Calculated properties

## reaction Al(acac)(CH3)2* → Al(CH3)2* + acac* on Mo(110), acac: acetylacetonate
RPBE//rev-vdW-DF2 results
remark: this method puts whole depositions too far uphill
reaction energy relative to isolated adsorbed species, without coadsorbate interactions: 0.05 eV

## H2O* → OH* + H* on EtCp-precovered Ru(0001) (1.9 EtCp/nm²), surface cell area 1.59 nm²
RPBE//rev-vdW-DF2 results
remark: not checked against measurements
reaction energy relative to isolated adsorbed species, without coadsorbate interactions: -0.46 eV